Y4CuSn8 (Pmm2) was studied in r²SCAN, where its imaginary part of the interband dielectric function at 3 eV equals 15 and its imaginary part of the interband dielectric function at 5 eV equals 7.7. Within r²SCAN, CaCoTa₂N₄ (Cmcm, no. 63) is found to have a modulus of the Co atomic spin moment with SO coupling of 1.53 μ_B. Within r²SCAN, AgZnF4 (P21/c) is found to have an electron DOS effective mass of 21 mₑ, a CB effective density of states at 300 K of 2.4e+21 per cm³, a ΔE to next CB (same spin) of 0.00 eV, a mh of 6.2 mₑ, a hole density-of-states effective mass of 6.6 mₑ and a valence band effective density of states Nv at 300 K of 4.2e+20 per cm³. CeTiAsO₂ (Cmcm, no. 63) was studied in r²SCAN, where its m(Ce) equals 0.75 μ_B.